According to DFT (PBE), Ti-site Ta in Ti2AuCuSi4 (space group P-4m2) (1 out of 8) (remark: doubtful: it includes the strain energy of another functional's geometry) has a substitutional energy of 0.27 eV.
According to DFT (r2SCAN), N-site Ge (site 6 of 6) in GaAlN2 (space group P3m1) (1 out of 24) has a substitutional energy of 6.89 eV.
At the DFT (PBE) level, As substituting for P in Ir2P (space group Fm-3m) (1 in 8) shows a substitutional energy of 1.39 eV.
At the SevenNet-0 (machine-learned potential) level, Fe-site Cr in LaFeSi (space group P4/nmm) (1 out of 8) shows a substitutional energy of 0.73 eV.
According to vdW-DF-cx, O-site N (site 3 of 3) in Ge3SiO8 (space group Cmmm) (1 out of 16) (remark: doubtful: it includes the strain energy of another functional's geometry) has a substitutional energy of 3.83 eV.
At the SevenNet-0 (machine-learned potential) level, N-site O (next to 2 Hf, 2 Ti and 2 Zr) in Hf2ZrTiN4 (space group I4/mmm) (1 out of 16) shows a substitutional energy of -1.16 eV.
At the DFT (r2SCAN) level, C-site N in Al2CS (space group R3m) (ε_biaxial = -3.6%, strain plane (0001) in the ordered-cell basis, doping level 1/7) shows a substitutional energy of -1.84 eV.
At the PET-MAD-S 1.6 (machine-learned potential) level, Se substituting for Sb in InAlSb2 (space group P-4m2) (1 in 16) shows a substitutional energy of -0.57 eV.
At the DFT (PBEsol) level, As substituting for C in Li2Fe2CS (space group P4mm) (1 in 4) shows a substitutional energy of -1.42 eV.
At the DFT (PBE) level, C-site As in In2CTe (space group R3m) (1 out of 7) shows a substitutional energy of -2.80 eV.
According to DFT (PBE), Ni-site Pd (16-fold site) in HfNi5 (space group F-43m) (1 out of 20) (remark: doubtful: it includes the strain energy of another functional's geometry) has a substitutional energy of -0.61 eV.
According to DFT (r2SCAN), Sc substituting for Nb in KSrNbPO6 (space group F-43m) (1 in 4) has a substitutional energy of -5.00 eV.